Calculations on the (10-1) surface of Ba2SiTe2Se2 (space group P21/m) (ending in Ba over Te) with r²SCAN+rVV10 yield an outer atoms move out from slab middle (Ba) of -0.29 Å.
Calculations on the Ca_In defect in CaIn2S4 (calcium indium sulfide) (space group Cccm) with r²SCAN with HSE06 band edges yield a unpaired electrons (charge +1) of 0.00, a unpaired electrons (charge 0) of 1 and a unpaired electrons (charge -1) of 0.00.
Calculations on C on O's site in MgSO4·H2O (space group C2/c) (site 8f at 0.03 0.3 0.1) with HSE06 hybrid DFT yield a transition level above valence band (+2/+1) of 1.82 eV, a transition level below conduction band (+2/+1) of 5.85 eV, a transition level above valence band (+1/0) of 2.83 eV, a transition level below conduction band (+1/0) of 4.84 eV, a transition level above valence band (0/-1) of 3.85 eV and a transition level below conduction band (0/-1) of 3.82 eV.
Calculations on the In_Sr defect in Sr2InTaO6 (space group C2/m) (in the growth that favours it most) with r²SCAN with HSE06 band edges yield a formation energy with Fermi level at valence band top (charge +1) of -1.88 eV, a formation energy with Fermi level at valence band top (charge 0) of 1.84 eV, a formation energy with Fermi level at valence band top (charge -1) of 4.85 eV, a formation energy with Fermi level at valence band top (charge -2) of 10.35 eV and a formation energy with Fermi level at valence band top (charge -3) of 15.17 eV.
Calculations on triclinic CaGe2O5 with r²SCAN with HSE06 band edges yield a p type limit above valence band of 1.14 eV and a n type limit below conduction band of 0.19 eV.
With r2SCAN meta-GGA, we obtain for Bi3InO6 (space group R-3) a volume of 17 Å³ per atom.
With HSE06 hybrid DFT, we obtain for the Nb_Ti defect in TiSn2O4 (space group P42/mbc) a transition level above valence band (+1/0) of 1.31 eV, a transition level below conduction band (+1/0) of 0.64 eV, a transition level above valence band (0/-1) of 1.80 eV and a transition level below conduction band (0/-1) of 0.16 eV.
With r2SCAN meta-GGA, we obtain for the (101) surface plane of Zr9Pt11 (space group I4/m) (Pt termination above Pt and Zr) a work function of 3.9 eV.
With r²SCAN+rVV10 with HSE06 band edges, we obtain for the I_Te defect in NaCl-type strontium monotelluride (in the growth that favours it most) a formation energy with Fermi level at valence band top (charge +1) of -2.41 eV and a formation energy with Fermi level at valence band top (charge 0) of -0.01 eV.
Calculations on a single Ag ↔ Mo site swap in Chevrel-phase AgMo6S8 (charge: 0) with r2SCAN meta-GGA (remark: ends as another defect, in which an exchanged atom lies far from the site that it was given) yield an energy to exchange two nearby atoms of 3.02 eV.
With r2SCAN meta-GGA, we obtain for the (114) surface plane of SrMnAsF (space group P4/nmm) (As termination above Sr) a surface energy of 0.8 J/m².
With HSE06 hybrid DFT, we obtain for interstitial H in Hf3N4 (space group C2/m) a transition level above valence band (+1/0) of 1.89 eV and a transition level below conduction band (+1/0) of 0.00 eV.